We ran optB88-vdW on a (100)-oriented ScTi₂PtN surface [I4/mcm] (5.7-Å-thick slab) (remark: doubtful: it includes the strain energy of another functional's geometry) and found that its surface energy σ is 2.10 J/m^2.
When a Si atom occupying an Ag lattice site in Ti₂Ag [I4/mmm] (1 out of 9) is calculated with vdW-DF3-opt2, the density of electronic states g(E) within roughly 0.4 eV on either side of the Fermi level is 0.923 states/eV per atom.
When a neutral vacant Al site (next to 8 Al, 1 Nb and 3 Ti) in TiNbAl₆ [C2/m] (24-site supercell) is calculated with WC, the density of electronic states g(E) within roughly 0.4 eV on either side of the Fermi level is 0.491 states/eV per atom.
When a two-dimensional crystal of Ti₂ZrMoSe₈ is calculated with r2SCAN meta-GGA, the vacuum work function is 5.59 eV.
When neutral antisite Al on the Ga sublattice in CaPd₄Ga₂Al [R3̄m] (32-atom simulation cell, with respect to the elemental phases) is calculated with r²SCAN-L (remark: doubtful: it includes the strain energy of another functional's geometry), the E_f is -0.49 eV.
We ran HSE06 hybrid DFT on Ba₂LaRuS₃O₃ [Fmm2] (remark: doubtful: it includes the strain energy of another functional's geometry) and found that its E_form is -1.89 eV/atom.
When CdSnBi2 [I-42d] is calculated with PET-MAD-S 1.6 (machine-learned potential), the isotropic shear modulus μ (Hill approximation) is 14.34 GPa, the Hill-averaged Young's modulus is 38.17 GPa, the elastic stiffness coefficient c11 is 48.84 GPa, the elastic stiffness coefficient c12 is 32.09 GPa, the elastic stiffness coefficient c13 is 31.52 GPa and the elastic stiffness coefficient c33 is 50.36 GPa.
When Ag2N2C2SO [Pm] is calculated with r²SCAN+D3(BJ), the direction-averaged hole mass m_h (harmonic mean) is 0.811 m₀, the isotropic shear modulus μ (Hill approximation) is 5.04 GPa, the Hill-averaged Young's modulus is 13.93 GPa and the Poisson's ratio (Voigt–Reuss–Hill average) is 0.383.
We ran GGA-PBEsol on TiIr₂RhAl₄ [R3̄m] (remark: not the ground state) and found that its elastic stiffness coefficient c13 is 115.1 GPa, its elastic stiffness coefficient c33 is 349.1 GPa, its elastic stiffness coefficient c44 is 69.43 GPa, its maximum local spin moment is 0.871 μ_B, its Poisson's ratio (Voigt–Reuss–Hill average) is 0.341 and its longitudinal acoustic velocity (polycrystalline average) is 5.467 km s⁻¹.
When a (110)-oriented MgScAu₂ surface [Fm3̄m] (11.7-Å-thick slab) is calculated with GGA-PBEsol (remark: doubtful), the density of electronic states g(E) within roughly 0.2 eV on either side of the Fermi level is 0.552 states/eV per atom.
When CoNiAgCu [Pmm2] is calculated with r²SCAN+rVV10, the density of electronic states g(E) within roughly 0.4 eV on either side of the Fermi level is 0.691 states/eV per atom, the spin polarization near the Fermi level is -56.86 % and the maximum local spin moment is 2.078 μ_B.
We ran r2SCAN meta-GGA on a neutral vacant Nb site (site 2 of 5) in Nb₁₄FePt [P4/mmm] (32-atom simulation cell, with respect to the elemental phases) (remark: doubtful: the cells may be in different spin or electronic states, so their differences needn't come from the stated change) and found that its E_f is 2.02 eV.
When TmVO₄ [I4₁/a] is calculated with PET-OMat-S (machine-learned potential), the B_0 is 149 GPa.
We ran MS0 on Ir substituting for Ru in Ti4RuAlN2 [P-6m2] (1 in 4) and found that its density of electronic states g(E) within roughly 0.4 eV on either side of the Fermi level is 0.515 states/eV per atom.
We ran AM05 on a Mn atom occupying a Pt lattice site in B20 PtAl (Mn doping level: 12.5%) and found that its density of electronic states g(E) within roughly 0.4 eV on either side of the Fermi level is 0.327 states/eV per atom, its spin polarization near the Fermi level is -55.02 %, its cell spin magnetic moment is 3.446 μ_B and its maximum local spin moment is 3.114 μ_B.
We ran r2SCAN meta-GGA on Fe₅Si [P4/mmm] and found that its magnetization M is 2.05 μB per atom.
We ran HSE06 hybrid DFT on a neutral interstitial H atom in YPtZnAl₂ [I4mm] (25-atom simulation cell, with respect to the elemental phases) (remark: doubtful: it includes the strain energy of another functional's geometry) and found that its E_f is 0.25 eV.
When a neutral vacant Cu site (site 3 of 3) in Ca₂Cu₄AlGe₃ [P4̄m2] (30-site supercell) is calculated with r²SCAN+SOC, the density of electronic states g(E) within roughly 0.4 eV on either side of the Fermi level is 0.391 states/eV per atom.
We ran rev-vdW-DF2 on As₅P [Aem2] and found that its lattice constant a is 13.16 Å, its b is 3.696 Å, its length of lattice vector c is 10.95 Å, its theoretical density is 5.059 g/cm3, its average nearest-neighbour interatomic distance is 2.454 Å and its mean interlayer d-spacing is 5.474 Å.
We ran rev-vdW-DF2 on a neutral Rh vacancy (site 1 of 2) in Rh4PtAl5 [P4/mmm] (40-atom cell) and found that its density of electronic states g(E) within roughly 0.4 eV on either side of the Fermi level is 0.328 states/eV per atom.
When a neutral vacant C site (site 2 of 5) in TaNbC₂ [P1̄] (32-atom simulation cell, with respect to the elemental phases) is calculated with r2SCAN meta-GGA, the E_f is 0.48 eV.
When Y₂FeZnC [P4/mmm] is calculated with GGA-PBEsol, the density of electronic states g(E) within roughly 0.4 eV on either side of the Fermi level is 0.487 states/eV per atom.
We ran GGA-PBEsol on a two-dimensional crystal of Ti₂MnTe₆ and found that its vacuum work function is 4.70 eV.
We ran WC on the (001) surface of TiMnSb [P4/nmm] (6.0 Å film) and found that its calculated band gap is 0.00 eV.
When a Be atom occupying a B lattice site in BaB₂VO₆ [R3̄] (1 out of 8) is calculated with HSE06 hybrid DFT, the calculated HOMO-LUMO energy gap ΔE_HL is 0.914 eV, the cell spin magnetic moment is 3 μ_B and the maximum local spin moment is 0.956 μ_B.
We ran HSE12s on a (112̄0)-oriented Hf₃ZrN₃ surface [R3m] (6.4-Å-thick slab) (remark: doubtful: it includes the strain energy of another functional's geometry) and found that its surface energy σ is 2.53 J/m^2.
When the (10-10) surface of Sc4AgZn2Al [R-3m] (6.8 Å film) is calculated with r²SCAN+SOC, the vacuum work function is 3.45 eV.
We ran r²SCAN+D3(BJ) on CaMnReO₈ [Cm] and found that its alloy formation enthalpy from the P3̄m1 parent compounds CaMn₂O₈ and CaRe₂O₈ is -2.227 meV atom⁻¹.
When LiZrCuAu₃ [R3m] is calculated with MACE-MPA-0 (machine-learned potential), the highest Γ-point phonon frequency of the simulation cell is 295.4 cm⁻¹.
When a (010)-oriented VTaO₄ surface [P2₁/c] (4.7-Å-thick slab) is calculated with r2SCAN meta-GGA, the surface energy σ is 1.25 J/m^2.
When neutral antisite Pt on the Ag sublattice (site 5 of 7) in PtPdAg₁₄ [Amm2] (32-site supercell) is calculated with HSE06 hybrid DFT, the density of electronic states g(E) within roughly 0.4 eV on either side of the Fermi level is 0.275 states/eV per atom.
We ran DFT-LDA on a (110)-oriented CaAuInGa surface [Cmc2₁] (4.2-Å-thick slab) (remark: doubtful: it includes the strain energy of another functional's geometry) and found that its surface energy σ is 1.21 J/m^2.